DFT results

AlPmSi (space group I4_1md) was studied in DFT-r2SCAN, where its V/N equals 21.4 Å³/atom.
HfY2N3 (space group P-3m1) was studied in DFT-r2SCAN, where its V/N equals 13.4 Å³/atom.
Y3ZrO (space group Pm-3m) was studied in r2SCAN+rVV10, where its V/N equals 23.1 Å³/atom.
PtW7Ta24 (space group Fm-3m) was studied in DFT-r2SCAN, where its V/N equals 17.3 Å³/atom.
InPd2Sm2 (space group P4/mbm) was studied in DFT-r2SCAN, where its V/N equals 22.9 Å³/atom.
Rh3CaGe2 (space group P6/mmm) was studied in DFT-r2SCAN, where its V/N equals 17.0 Å³/atom.
Within r2SCANh, PbZn15Si16As16P16 (space group C2) is found to have a V/N of 20.4 Å³/atom.
NaC5H2O5N3·2H2O (space group P-1) was studied in DFT-HSE06, where its V/N equals 12.5 Å³/atom.